Computed values

TaV2MoC4 (R3m) | SOGGA11 | density of states N(E) averaged over approximately E_F ± 0.2 eV: 0.472 states/eV per atom
Tl3TeBr (C2/m), +3% biaxial strain in the (100) plane, other dimensions held | GLLB-SC | calculated direct gap E_g,dir: 1.635 eV
In2Zr2N (R-3m) | DFT-PBEsol | atomic volume: 19 A^3/atom
V3W5 (Im-3m) | WC | density of states N(E) averaged over approximately E_F ± 0.2 eV: 0.550 states/eV per atom
AlGa2PSb2 (Imm2), on the lattice of Ga2AlPAs2 | DFT-r2SCAN | average nearest-neighbor distance: 2.393 Å | mean distance between the antimony site and the 4 closest atoms: 2.489 Å
MnV3Ta2 (R-3m) | DFT-r2SCAN | atomic volume: 14 A^3/atom
Ga3SeS (P2/m) | optB88-vdW | atomic volume: 21 A^3/atom
WMo3N4 (Pmm2) | optB88-vdW | calculated bandgap: 0.0 eV